Simulation summary

compound; space group; functional; bulk resistivity times mean free path along the axis where the product is largest [×10⁻¹⁶ Ω m²]
AlZn2Pd4Y; R-3m, No. 166; DFT-r2SCAN; 15.5
Ti3Ag3S8; R-3m, No. 166; DFT-r2SCAN; 59.1
Al12Ni7La2; P-6, No. 174; DFT-r2SCAN; 56.0
Zr3SbN; Cmcm, No. 63; DFT-r2SCAN; 42.8
Rh2IrCu; P4/mmm; DFT-r2SCAN; 9.41
Ga2Zn4Mg3; C2/m, No. 12; DFT-r2SCAN; 15.6
CrZrAs2; P-3m1, No. 164; DFT-r2SCAN; 57.4
Au2Ca6P; P21/c, No. 14; DFT-r2SCAN; 52.7
Y3SbTe2; P-3m1, No. 164; r2SCAN+rVV10; 16.7
RuSrSi2; P21/m, No. 11; DFT-r2SCAN; 33.9
NiSrSi; Pnma, No. 62; DFT-r2SCAN; 50.0
BaAuInSn2; Imm2; DFT-r2SCAN; 31.4
Al3Zn3Zr2; Pmmm, No. 47; DFT-r2SCAN; 18.3
Nb2Ru5SnB2; P4/mbm; DFT-r2SCAN; 80.1
Ni4Ti2ZrP4; Pm, No. 6; DFT-r2SCAN; 128
InIrTi4; C2/m, No. 12; DFT-r2SCAN; 42.2